Simulation summary

Crystal & Symmetry & Method & Formation energy per atom [eV atom⁻¹] \\
\hline
potassium thiogallate & C2/c & r2SCAN+rVV10 & -1.25 \\
In3AsTe3 & Pmm2 & r²SCAN & -0.42 \\
Ta3BC2 & P-3m1 & r²SCAN & -0.69 \\
MgRuB4 & Pbam & r2SCAN+rVV10 & -0.25 \\
Cu3KS2 & P-3m1 & r2SCAN+rVV10 & -0.56 \\
ScAsSe2S & Pnma & r2SCAN+rVV10 & -1.09 \\
CF8S & Cmc21 & HSE06+D3 & -1.85 \\
Ag2BeSiTe4 & I-42m & HSE06+D3 & -0.11 \\
HfFeTe & F-43m & r²SCAN & -0.34 \\
BeHf2B3 & Fmmm & r²SCAN & -0.88 \\
Pd3NiO8 & P4332 & r²SCAN & -0.53 \\
Pt3Zn2O8 & C2/m & r²SCAN & -0.90 \\